Compound	Symmetry	System	Method	Remark	Enthalpy of formation [eV atom⁻¹]	experiment
monoclinic Al2Se2Te2Zn	#5	-	PBE	doubtful: it includes the strain energy of another functional's geometry	-0.62	-
trigonal Al3Ga2N6Y	#156	-	PBEsol	-	-1.10	-
tetragonal Al4EuFe4Ga4	#139	-	PBE+U	-	-0.28	-
K5Cl4Br	R-3m	-	PBE	-	-2.00	-
orthorhombic GeHf2SiTe8	#47	-	r²SCAN+rVV10	doubtful: it includes the strain energy of another functional's geometry	-0.26	-
WMo2VTe8	Pm	-	rSCAN	doubtful: it includes the strain energy of another functional's geometry	-0.23	-
monoclinic Mg3O4Sn	#12	-	vdW-DF-C09	doubtful: it includes the strain energy of another functional's geometry	-2.43	-
hexagonal AsDyNi	#194	-	PBE	-	-1.06	-
monoclinic N4OSTi4	#8	-	SevenNet-0+D3(BJ) (machine-learned potential)	-	-1.55	-
cubic C4SiZr3	#215	-	PBEsol	-	-0.01	-
orthorhombic GeO6Ti2	#21	-	PBEsol	-	-2.57	-
tetragonal HfS8Zr3	#121	-	PBE	-	-1.35	-
Sn3Ge2SiN8	Pm	-	LDA	doubtful: it includes the strain energy of another functional's geometry	-0.26	-
TlGaSe2	I4/mcm	-	r2SCAN	-	-0.68	-
trigonal Ge3Si2Sn	#156	-	r2SCAN	-	0.08	-
trigonal CdSSe2Sn2	#156	-	PET-OMAD-S (machine-learned potential)	-	-0.46	-
trigonal SSeZn2	#156	P3m1 order with 25% unlike pairs	PBE	-	-0.74	-
orthorhombic AlAs2B3N2	#25	-	rev-vdW-DF2	-	-0.04	-
rhombohedral Ge9Sn	#160	-	PBEsol	-	0.03	-
cubic N4ScTi3	#221	-	PBEsol	doubtful: it includes the strain energy of another functional's geometry	-2.20	-
trigonal Ga4S2SeTe	#156	-	PBE+D3(BJ)	-	-0.53	-
trigonal BeSeTeZn	#156	-	PBE	-	-0.55	-
delta-MoN	#186	-	PBE+D2	-	-0.56	MoN (phase not stated): formation enthalpy -17 kcal/mol
cubic AuPt	#221	-	PET-MAD-S 1.6 (machine-learned potential)	-	0.12	-